Simulation summary

Task: estimate the rev-vdW-DF2 result for MeCp adsorbed on Ir(111).
Answer: shortest C–Ir bond length between adsorbate and surface 2.14 Å and longest C–C bond in the adsorbed species 1.50 Å